Computed values

[HSE06] Mg9In2Al (space group P4/mmm), neutral N interstitial, 48-atom cell, from the pure elements (remark: doubtful: it includes the strain energy of another functional's geometry): formation energy = -0.47 eV
[PBEsol] tetragonal AuCu₂InS₄ (space group I4̄2m, tetragonal), neutral Cu vacancy defect (Vac_Cu), 32-atom cell, μi = μi(pure element): formation energy = 1.57 eV
[PET-OMat-S (machine-learned potential)] orthorhombic NbPtRhRu (space group Pmmm, orthorhombic), neutral Rh vacancy defect (Vac_Rh), 32-atom cell, μi = μi(pure element): formation energy = 2.48 eV
[LDA] monoclinic CGe₂Si₉ (space group Cm, monoclinic), neutral Ge antisite on the Si site (Ge_Si) (site 1 of 5), 48-atom cell, μi = μi(pure element) (remark: doubtful: it includes the strain energy of another functional's geometry): formation energy = 0.20 eV
[PET-MAD-S 1.6 (machine-learned potential)] tetragonal RuTi₂Zn (space group P4/mmm, tetragonal), neutral H in an interstitial position (Hᵢ), 32-atom cell, μi = μi(pure element): formation energy = 0.09 eV
[r2SCAN] orthorhombic AsGaInN (space group Pmm2, orthorhombic), neutral In vacancy defect (Vac_In), 32-atom cell, μi = μi(pure element): formation energy = 0.76 eV
[PBEsol] cubic AlO₆Sr₂Zr (space group Fm3̄m, cubic), neutral Sr antisite on the Zr site (Sr_Zr), 40-atom cell, μi = μi(pure element): formation energy = 9.30 eV
[rev-vdW-DF2] tetragonal Hf₃Ir₁₂Sc (space group P4/mmm, tetragonal), neutral He in an interstitial position (Heᵢ), 32-atom cell, μi = μi(pure element) (remark: doubtful: it includes the strain energy of another functional's geometry): formation energy = 4.35 eV